First-principles data

At the PBEsol level, diffusion of the pair of substitutional Mg and a vacancy on Ni sites along the Σ3 (112)[1-10] symmetric tilt grain boundary in CsCl-type NiAl (remark: not checked against measurements; may depend on the cell's width) shows a defect segregation energy, E_seg, from the NiAl bulk to the boundary (negative for attraction) of -0.63 eV.